First-principles data

Formula; Symmetry; Functional; Result
BaRa3F8; Pm-3m; DFT-PBEsol; atomic volume 20.7 A^3/atom
TaRuZnNi; Pmmm; DFT-PBEsol; "mean density of states in a window of roughly ±0.2 eV centred on EF 0.636 states/eV per atom; mean Fermi velocity ⟨vF⟩ 3.188 10⁵ m/s; arithmetic mean of the Voigt and Reuss shear moduli 75.82 GPa; VRH Young's modulus 204.5 GPa; unscreened plasma energy averaged over polarisation directions 3.960 eV; bulk resistivity × MFP, directional mean 12.66 10⁻¹⁶ Ω m²"